| compound | symmetry | system | functional | remark | result |
|---|---|---|---|---|---|
| AuMgSr(0 0 1) | Pnma | thickness t = 13.4 Å | MS1 | doubtful | DOS within ~0.2 eV of EF 0.619 states/eV per atom |
| WTiO₃(1 0 0) | C2/m | thickness t = 20.8 Å | hybrid DFT (HSE06) | - | DOS within ~0.2 eV of EF 0.234 states/eV per atom |
| AlZnLa | C2/m | - | MS1 | - | DOS within ~0.2 eV of EF 0.449 states/eV per atom |
| Ni₃Te₂Se₄(1 1 0) | C2/m | thickness t = 14.4 Å | DFT (r2SCAN) | - | DOS within ~0.2 eV of EF 0.618 states/eV per atom |
| Mo₈Ti(0 1 0) | C2/m | thickness t = 8.8 Å | DFT (r2SCAN) | - | DOS within ~0.2 eV of EF 0.804 states/eV per atom |
| ZrFeSb | P63mc | (11-20) surface, 6.5 Å film | hybrid DFT (HSE06) | - | DOS within ~0.2 eV of EF 0.339 states/eV per atom; spin polarization near EF 1.79 %; largest local magnetic moment (spin contribution) 2.875 μB |
| Pt₂YGe(112̄0) | P6₃/mmc | thickness t = 10.8 Å | vdW-DF3-opt1 | - | DOS within ~0.2 eV of EF 0.522 states/eV per atom |
| Cu₄PtCo | P3̄m1 | - | r2SCAN+rVV10 | - | DOS within ~0.2 eV of EF 0.447 states/eV per atom; spin polarization near EF -31.77 %; largest local magnetic moment (spin contribution) 2.010 μB |
| CrWNb₂C₂ | P4mm | - | BLYP | - | DOS within ~0.2 eV of EF 0.552 states/eV per atom |
| La2AlSi | Amm2 | (010) surface, 11.2 Å film | HISS+SOC | - | DOS within ~0.2 eV of EF 0.740 states/eV per atom |
| In₂MgP₂(101̄0) | P6₃/mmc | thickness t = 10.2 Å | r2SCAN+D4 | - | DOS within ~0.2 eV of EF 0.577 states/eV per atom |
| AgTi₃S₆(112̄0) | R3̄ | thickness t = 5.8 Å | DFT-PBEsol | - | DOS within ~0.2 eV of EF 0.760 states/eV per atom |
| GaIn₄AsSb₄ | R3m | - | DFT-PBEsol | - | DOS within ~0.2 eV of EF 0.047 states/eV per atom; modulus of rigidity (Hill average) 22.49 GPa; modulus of elasticity (Hill average) 58.03 GPa; C11 79.16 GPa; C12 31.19 GPa; C13 26.75 GPa |
| PtCoZr₄ | I422 | - | DFT-PBEsol | - | DOS within ~0.2 eV of EF 1.290 states/eV per atom; modulus of rigidity (Hill average) 28.16 GPa; modulus of elasticity (Hill average) 79.24 GPa; C11 190.7 GPa; C12 151.1 GPa; C13 100.9 GPa |
| Co₂CaAs₂(1 0 0) | P4/nmm | thickness t = 8.1 Å | DFT-PBEsol | - | DOS within ~0.2 eV of EF 0.844 states/eV per atom; largest local magnetic moment (spin contribution) 0.000 μB |
| Pt7Ni2 | - | (11-20) film, about 7 Å thick ({211} on the underlying cubic axes), with Au for the outermost Pt | DFT-PBEsol | - | DOS within ~0.2 eV of EF 1.445 states/eV per atom; spin polarization near EF -37.96 %; largest local magnetic moment (spin contribution) 0.838 μB |
| GaCoRhFe | F4̄3m | - | DFT (LDA) | - | DOS within ~0.2 eV of EF 0.913 states/eV per atom; mean carrier speed at the Fermi energy 2.308 10⁵ m/s; spin polarization near EF -50.45 %; largest local magnetic moment (spin contribution) 2.872 μB |
| LaO3 | Cmcm | - | DFT-PBEsol | - | DOS within ~0.2 eV of EF 0.172 states/eV per atom |
| RuTa₅ | - | film, in (010) orientation,, approximately 14 Å thick, {110} in cubic notation, with niobium replacing the outermost tantalum | MS-B86bl | - | DOS within ~0.2 eV of EF 0.860 states/eV per atom |
| Hf₃ScTe₈ | C2/m | atomically thin sheet, 2 layers thick | r2SCAN+D3(BJ) | - | DOS within ~0.2 eV of EF 0.236 states/eV per atom |
| Pt₂YMg | Fm3̄m | - | DFT-PBEsol | - | DOS within ~0.2 eV of EF 0.482 states/eV per atom; mean carrier speed at the Fermi energy 7.608 10⁵ m/s; modulus of rigidity (Hill average) 23.21 GPa; modulus of elasticity (Hill average) 65.44 GPa; C11 137.3 GPa; C12 113.2 GPa |
| AlNiZr | P6̄2m | - | DFT (r2SCAN) | - | DOS within ~0.2 eV of EF 0.467 states/eV per atom |
| CuNiSr₂P₂ | P6̄m2 | - | hybrid DFT (HSE06) | - | DOS within ~0.2 eV of EF 0.191 states/eV per atom |
| Ti₄C₂O(0 0 1) | C2/m | thickness t = 4.6 Å | hybrid DFT (HSE06) | - | DOS within ~0.2 eV of EF 0.253 states/eV per atom |